Calculated properties

A Si atom (in a molecule with no bond to the surface; bonded to 3 O and C) of intact adsorbed Si(nPr)(OMe)3 on α-cristobalite SiO2(101) with 2.4 OSiMe3 and 2.4 OH per nm² (coverage 0.61 per nm²) was studied in r²SCAN+rVV10 (remark: one of several forms of this termination), where its shortest Si–O bond length equals 1.62 angstrom, its length of the longest silicon–oxygen bond equals 1.65 angstrom, its r(Si-C) equals 1.85 angstrom and its height h above the top non-H atom of the adsorbate-free slab equals 0.3 angstrom.